Mn adatom on freestanding pristine 1H-WSe₂ monolayer, biaxially stretched by 4%; RPBE on r2SCAN+rVV10 geometries (remark: not checked against measurements; assumes that the spin changes freely); energy barrier for passing through the monolayer from its lowest-energy site 1.36 eV